DFT results

r²SCAN predicts that the (100) surface plane of potassium tantalum oxide [Pm-3m, cubic] (cubic perovskite structure, 16.0 Å slab, with a stepped cut in a cell of 5.64 × 5.64 Å) (remark: may depend on the slab's thickness; may be a surface state) has a depth of the highest filled level below the vacuum level of 4.65 eV.

r²SCAN gives the (100) surface plane of silicon dioxide [P4₂/mnm, tetragonal] (rutile form, slab 16.7 Å thick, relaxed with (1×1) periodicity, cleavage between atomic layers separated by 0.47 Å, top and bottom terminated by O) (remark: may be a surface state) a depth of the highest filled level below the vacuum level of 8.90 eV.